Computed values

w-aluminium nitride, interstitial Ni atom, defect charge +1, spin moment 1 μ$_{B}$, 1×10²⁰ defects per cm³, phonon-electron scattering not included; HSE06 (partly with r2SCAN force constants) + T-matrix and Boltzmann transport (remark: the same calculation in r2SCAN missed its lab check on dopants that give free carriers; the defect's scattering is probably a little low; leaves out scattering by the defect's spin or reorientation); in-plane (⊥ c) lattice thermal conductivity at 300 K: 115 W/m·K; c-axis lattice thermal conductivity κ$_{L}$ at 300 K: 117 W/m·K
boron nitride [F$\bar{4}$3m], interstitial Mo atom, charge q = 0, n$_{def}$ = 1×10²⁰ cm⁻³; PBEsol (partly with r2SCAN force constants) + T-matrix and Boltzmann transport (remark: the same calculation in r2SCAN missed its lab check; from a small supercell, whose images affect the defect strongly); LTC at 300 K with a 20 nm boundary MFP: 43.6 W/m·K; LTC at 300 K with a 100 nm boundary MFP: 78.1 W/m·K; LTC at 300 K with a 1000 nm boundary MFP: 105 W/m·K
B3 aluminium antimonide, H atom occupying a Sb lattice site, neutral charge state, relaxed off-site H, interstitial-vacancy-like configuration; PBEsol (partly with r2SCAN force constants) + T-matrix and Boltzmann transport (remark: the same calculation in r2SCAN missed its lab check; rough, as an atom is too loosely held to be harmonic); κ$_{ph}$ (T = 300 K, n$_{def}$ = 1 × 10¹⁷ cm⁻³): 39.6 W/m·K; κ$_{ph}$ (T = 300 K, n$_{def}$ = 1 × 10¹⁸ cm⁻³): 33.5 W/m·K; κ$_{L}$ at 300 K with 1 × 10¹⁹ defects/cm³: 19.9 W/m·K; lattice thermal conductivity at 300 K for a defect concentration of 1 × 10²⁰ cm⁻³: 6.93 W/m·K
4H-SiC [P63mc], Al on C's site, 4H polytype, hexagonal (h) C site, charge +3, 2 unpaired electrons, Al relaxed off the site, like an interstitial beside a vacancy, no free-carrier scattering, 1e20 defects/cm³, averaged over directions; r2SCAN + T-matrix and Boltzmann transport (remark: this method missed its lab check on dopants that give free carriers; leaves out scattering by the defect's spin or reorientation); LTC at 300 K with the defect modelled solely by its mass difference ΔM: 373 W/m·K
cubic boron monoarsenide [F$\bar{4}$3m], Ni atom occupying a B lattice site, charge state +1, free-carrier scattering neglected, defect concentration 1 × 10²⁰ cm⁻³; r2SCAN + T-matrix and Boltzmann transport (remark: this method missed its lab check on dopants that give free carriers; rough, as its electronic state depends on the k-points); LTC at 300 K with a 20 nm boundary MFP: 15.9 W/m·K; LTC at 300 K with a 100 nm boundary MFP: 34.4 W/m·K; LTC at 300 K with a 1000 nm boundary MFP: 53.4 W/m·K
zinc-blende indium monophosphide, B atom occupying a P lattice site, uncharged, 2 unpaired e⁻; r2SCAN + T-matrix and Boltzmann transport (remark: this method missed its lab check; leaves out scattering by the defect's spin or reorientation; rough, as its electronic state depends on the k-points; sensitive to a small gap between the defect's levels); κ$_{ph}$ (T = 300 K, n$_{def}$ = 1 × 10¹⁷ cm⁻³): 63.7 W/m·K; κ$_{ph}$ (T = 300 K, n$_{def}$ = 1 × 10¹⁸ cm⁻³): 59.7 W/m·K; κ$_{L}$ at 300 K with 1 × 10¹⁹ defects/cm³: 42.4 W/m·K; lattice thermal conductivity at 300 K for a defect concentration of 1 × 10²⁰ cm⁻³: 16.7 W/m·K
monoclinic gallium sesquioxide, Se atom occupying an O lattice site, off-site Se on a threefold O site with two octahedral Ga neighbors, q = +2, 1×10²⁰ cm⁻³ defects, no phonon scattering by free carriers, averaged over crystal directions; HSE06 (partly with r2SCAN force constants) + T-matrix and Boltzmann transport (remark: the same calculation in r2SCAN missed its lab check on dopants that give free carriers; the defect's scattering is probably a little low); LTC at 300 K with the defect modelled solely by changes in interatomic force constants: 12.5 W/m·K
sapphire (aluminum(III) oxide), interstitial Co atom, q = +1, 2 unpaired e⁻, directional avg., excl. free-carrier scattering; HSE06 (partly with r2SCAN force constants) + T-matrix and Boltzmann transport (remark: the same calculation in r2SCAN missed its lab check on dopants that give free carriers; the defect's scattering is probably a little low; leaves out scattering by the defect's spin or reorientation); κ$_{ph}$ (T = 300 K, n$_{def}$ = 1 × 10¹⁷ cm⁻³): 37.3 W/m·K; κ$_{ph}$ (T = 300 K, n$_{def}$ = 1 × 10¹⁸ cm⁻³): 37.2 W/m·K; κ$_{L}$ at 300 K with 1 × 10¹⁹ defects/cm³: 36.0 W/m·K; lattice thermal conductivity at 300 K for a defect concentration of 1 × 10²⁰ cm⁻³: 28.9 W/m·K; 300 K lattice thermal conductivity at a defect density of 1E21 cm-3: 15.3 W/m·K
ZnInGaO4 [R3m], N on O's site, ordered model, (3 Ga + 1 Zn)-coordinated O site, charge -1, no free-carrier scattering, 1e20 defects/cm³; HSE06 (partly with r2SCAN force constants) + T-matrix and Boltzmann transport (remark: the same calculation in r2SCAN missed its lab check on dopants that give free carriers; the defect's scattering is probably a little low; the real, disordered material conducts heat much less well); c-axis lattice thermal conductivity κ$_{L}$ at 300 K: 17.0 W/m·K
w-indium mononitride, Zr atom occupying an In lattice site, charge state +1, free-carrier scattering neglected, defect concentration 1 × 10²⁰ cm⁻³, directionally averaged; HSE06 (partly with r2SCAN force constants) + T-matrix and Boltzmann transport (remark: the same calculation in r2SCAN missed its lab check on dopants that give free carriers; the defect's scattering is probably a little low); LTC at 300 K with the defect modelled solely by changes in interatomic force constants: 101 W/m·K
wurtzite ZnO [P63mc], interstitial Fe, charge +2, 4 unpaired electrons, no free-carrier scattering, 1e20 defects/cm³, averaged over directions; PBEsol (partly with r2SCAN force constants) + T-matrix and Boltzmann transport (remark: the same calculation in r2SCAN missed its lab check on dopants that give free carriers; the defect's scattering is probably a little low; leaves out scattering by the defect's spin or reorientation; sensitive to a small gap between the defect's levels); LTC at 300 K with a 20 nm boundary MFP: 7.69 W/m·K; LTC at 300 K with a 100 nm boundary MFP: 12.8 W/m·K; LTC at 300 K with a 1000 nm boundary MFP: 19.3 W/m·K
diamond cubic elemental silicon, Ba substitutional, defect charge +1, spin moment 1 μ$_{B}$, off-site Ba configuration, scattering by free carriers excluded; HSE06 (partly with r2SCAN force constants) + T-matrix and Boltzmann transport (remark: the same calculation in r2SCAN missed its lab check on dopants that give free carriers; leaves out scattering by the defect's spin or reorientation; from a small supercell, whose images affect the defect strongly; rough, as an atom is too loosely held to be harmonic); κ$_{ph}$ (T = 300 K, n$_{def}$ = 1 × 10¹⁷ cm⁻³): 170 W/m·K; κ$_{ph}$ (T = 300 K, n$_{def}$ = 1 × 10¹⁸ cm⁻³): 153 W/m·K; κ$_{L}$ at 300 K with 1 × 10¹⁹ defects/cm³: 105 W/m·K; lattice thermal conductivity at 300 K for a defect concentration of 1 × 10²⁰ cm⁻³: 37.2 W/m·K
periclase (magnesium monoxide), interstitial P atom, charge state -1, free-carrier scattering neglected, defect concentration 1 × 10²⁰ cm⁻³; HSE06 (partly with r2SCAN force constants) + T-matrix and Boltzmann transport (remark: the same calculation in r2SCAN missed its lab check on dopants that give free carriers; the defect's scattering is probably a little low); LTC at 300 K with a 20 nm boundary MFP: 13.4 W/m·K; LTC at 300 K with a 100 nm boundary MFP: 19.0 W/m·K; LTC at 300 K with a 1000 nm boundary MFP: 24.7 W/m·K
cubic diamond (carbon), interstitial Ar atom, neutral charge state; r2SCAN + T-matrix and Boltzmann transport (remark: this method missed its lab check; rough, as it's largely extrapolated to long waves); 300 K lattice thermal conductivity at a defect density of 1E21 cm-3: 207 W/m·K
bixbyite diindium trioxide, Au atom occupying an In lattice site, In(S$_{6}$) site, q = 0; HSE06 (partly with r2SCAN force constants) + T-matrix and Boltzmann transport (remark: the same calculation in r2SCAN missed its lab check); κ$_{ph}$ (T = 300 K, n$_{def}$ = 1 × 10¹⁷ cm⁻³): 12.8 W/m·K; κ$_{ph}$ (T = 300 K, n$_{def}$ = 1 × 10¹⁸ cm⁻³): 12.7 W/m·K; κ$_{L}$ at 300 K with 1 × 10¹⁹ defects/cm³: 12.6 W/m·K; lattice thermal conductivity at 300 K for a defect concentration of 1 × 10²⁰ cm⁻³: 11.4 W/m·K; 300 K lattice thermal conductivity at a defect density of 1E21 cm-3: 7.49 W/m·K
wurtzite gallium mononitride, B atom occupying a N lattice site, charge state -1, 1 unpaired electron, free-carrier scattering neglected, directionally averaged; r2SCAN + T-matrix and Boltzmann transport (remark: this method missed its lab check on dopants that give free carriers; the defect's scattering is probably a little low; leaves out scattering by the defect's spin or reorientation; the change in the bonds probably reaches beyond the atoms calculated); κ$_{ph}$ (T = 300 K, n$_{def}$ = 1 × 10¹⁷ cm⁻³): 240 W/m·K; κ$_{ph}$ (T = 300 K, n$_{def}$ = 1 × 10¹⁸ cm⁻³): 236 W/m·K; κ$_{L}$ at 300 K with 1 × 10¹⁹ defects/cm³: 202 W/m·K; lattice thermal conductivity at 300 K for a defect concentration of 1 × 10²⁰ cm⁻³: 102 W/m·K; 300 K lattice thermal conductivity at a defect density of 1E21 cm-3: 29.7 W/m·K